First-principles data

## orthorhombic Ta2RuRhGaAl (space group Amm2)
DFT (r2SCAN) results
bulk modulus B: 216 GPa